DFT results

[DFT-PBE] ScTaIn2As2 [F222], +1.5% biaxial strain in the (001) plane: average DOS within approximately ±0.2 eV of the Fermi level = 0.484 states/eV per atom
[DFT-PBEsol] AgIn [C2/m], +1.5% biaxial strain in the (001) plane: average DOS within approximately ±0.2 eV of the Fermi level = 0.329 states/eV per atom, mean magnitude of the group velocity on the Fermi surface = 11.78 10⁵ m/s, mean biaxial stress (tension positive) = 1.300 GPa
[DFT-PBEsol] ordered Ni₃Ge₀.₅Si₀.₅ [P4/mmm], under biaxial strain of -1% in the (001) plane (remark: doubtful): average DOS within approximately ±0.2 eV of the Fermi level = 0.456 states/eV per atom
[revPBE] Ag₃AuCu₂Sn₂ [Pm]: average DOS within approximately ±0.2 eV of the Fermi level = 0.265 states/eV per atom
[DFT (LDA)] CoTi [Pm3̄m], +1.5% (001) biaxial strain, out-of-plane dimension fixed: average DOS within approximately ±0.2 eV of the Fermi level = 1.421 states/eV per atom, mean magnitude of the group velocity on the Fermi surface = 3.051 10⁵ m/s, highest spin magnetic moment among all atomic sites = 0.000 Bohr magnetons
[DFT-PBEsol] MoSi₄Ti₃ [Pm], ε_[010] = +3%, uniaxial: average DOS within approximately ±0.2 eV of the Fermi level = 0.703 states/eV per atom
[DFT-PBEsol] Cu₂O₃Sr [Cmmm], at 4.5 gigapascals: average DOS within approximately ±0.2 eV of the Fermi level = 0.304 states/eV per atom
[PBE+SOC] bcc molybdenum: average DOS within approximately ±0.2 eV of the Fermi level = 0.630 states/eV per atom, mean magnitude of the group velocity on the Fermi surface = 7.776 10⁵ m/s
[DFT-PBEsol] B₄C₄ScSr [P4/m], ε_[110] = -1%, uniaxial: average DOS within approximately ±0.2 eV of the Fermi level = 0.122 states/eV per atom, E(ε) − E(0) = 1.396 meV per atom, uniaxial tensile stress (negative in compression) = -4.334 GPa
[WC] ZrMoN2 [P-6m2], at 10 GPa: average DOS within approximately ±0.2 eV of the Fermi level = 0.523 states/eV per atom, mean magnitude of the group velocity on the Fermi surface = 2.794 10⁵ m/s
[DFT-PBE] MoN₂V [P6̄m2]: average DOS within approximately ±0.2 eV of the Fermi level = 0.490 states/eV per atom, mean magnitude of the group velocity on the Fermi surface = 4.116 10⁵ m/s
[DFT-PBE] MoPdTe₄ [P3̄m1]: average DOS within approximately ±0.2 eV of the Fermi level = 0.650 states/eV per atom